Simulation summary

Crystal  Method  Interface distance d_int [Å]
Cu(111) on top of Si2N2O(110)  r²SCAN+rVV10  1.82
Pt(001) on top of β-silicon nitride-structured Si3N4(0001)  r²SCAN+rVV10  1.35
Cu(111) on top of KMgF3(110)  r²SCAN+rVV10  2.13
Sn(100) on Sc2Si2O7(110) (thortveitite structure)  r²SCAN+rVV10  2.69